{"compound": "Si diffusion along the coincidence interface of Cu(111) with Si-terminated 3C-SiC(111)", "system": "13:9 lattice match, 13.9° rotation, strains of -1.4% and -1.4% in SiC", "method": "DFT (PBEsol)", "remark": "the same calculation in r2SCAN missed its lab check; an idealized interface", "migration barrier of the pair of substitutional Si and a vacancy on Cu sites (along [-101]) [eV]": 0.98, "migration barrier of the pair of substitutional Si and a vacancy on Cu sites (along [1-21]) [eV]": 0.98}